Simulation summary

DFT (PBE) run on diamond cubic Si(001) surface, 6.8 Å film, hydrogen-capped finished: computed band gap = 1.7 eV [measured: bulk Si (Fd-3m): band gap = 1.17 eV (0 K)]
DFT (PBE) run on Ta2VCN2(010) surface [Amm2, orthorhombic], 13.6 Å film finished: density of states within about 0.2 eV of the Fermi energy = 0.589 states/eV per atom
PBE+D3(BJ) run on orthorhombic SrCuO2(001) surface, 3.9 Å film finished: surface energy σ = 1.1 J/m^2
DFT (PBEsol) run on CrMoCN [P-6m2, hexagonal] finished: density of states within about 0.2 eV of the Fermi energy = 0.373 states/eV per atom, Hill-averaged shear modulus GH = 258.3 GPa, Young's modulus E in the Hill approximation = 629.0 GPa, C11 = 649.6 GPa, C12 = 189.4 GPa, C13 = 205.4 GPa
DFT (PBE) run on Pb2MgSeTe2 [P3m1, trigonal], neutral Se antisite on the Pb site (next to 3 Se and 3 Te), 24-atom cell finished: computed largest gap near EF = 0.331 eV, computed occupied-unoccupied gap = 0.331 eV
WC run on HgMg3S3Se(11-20) surface [P3m1, trigonal], 6.2 Å film finished: ionization potential = 5.7 eV
LAK run on SnSb2Te4 [R-3m], sheet, 2 layers finished: ionization potential = 4.5 eV
hybrid DFT (HSE06) run on β-Ag2Se(001) surface, 15.4 Å film finished: ionization potential = 5.6 eV
DFT (PBEsol) run on Hf2ZrCN(11-20) surface [R3m, rhombohedral], 9.7 Å film finished: surface energy σ = 2.8 J/m^2
vdW-DF run on AlBN2(11-20) surface [P3m1, trigonal], 5.7 Å film finished: electron affinity (EA) = 2.8 eV
DFT (PBEsol) run on ScVAlAs [Pmn21, orthorhombic] finished: softest optical mode frequency at q = 0 (negative if unstable) = 100.4 cm^-1
r2SCAN+D3(BJ) run on Pt2SSe3 [P2/m, monoclinic], 2D sheet, 1 layer finished: ΔEf = -0.4 eV/atom